Task: estimate the r²SCAN+D3(BJ) result for In2GaSeS3 [P3m1].
Answer: volume 24.7 Å³/atom

Task: estimate the DFT (PBE) result for a neutral vacant nitrogen site (VN) (site 2 of 8) in monoclinic GeN8Si5 [Pm] (cell size N_atoms = 28).
Answer: mean outward shift of the defect site's first shell of neighbours -0.075 Å and largest shift of a host atom 0.198 Å

Task: estimate the PBEsol+D3(BJ) result for cubic AsCl6KRb2 [Fm-3m] (remark: doubtful: it includes the strain energy of another functional's geometry).
Answer: formation energy -1.58 eV/atom

Task: estimate the DFT (PBE) result for oxygen incorporated on the nitrogen sublattice (ON) (next to 1 P) in orthorhombic N3PTi [Amm2] (1 of 18 replaced) (remark: doubtful).
Answer: net spin moment of the cell 0.331 μB and largest spin moment on one atom 0.046 μB